r²SCAN+U run on iron(III) oxyfluoride in I4₁/a finished: mean Bader charge (Fe) = 1.98 e, mean Bader charge (O) = -1.19 e, mean Bader charge (F) = -0.79 e
r²SCAN run on Zr₆IrC₄ in Cmcm finished: mean Bader charge (Zr) = 1.79 e, mean Bader charge (Ir) = -2.37 e, mean Bader charge (C) = -2.09 e
r²SCAN run on Y₄Pd₁₂Cu in Im3̄m finished: mean Bader charge (Y) = 1.78 e, mean Bader charge (Pd) = -0.60 e, mean Bader charge (Cu) = 0.05 e
r²SCAN run on PtInGa in Pnma finished: mean Bader charge (Pt) = -1.33 e, mean Bader charge (In) = 0.72 e, mean Bader charge (Ga) = 0.61 e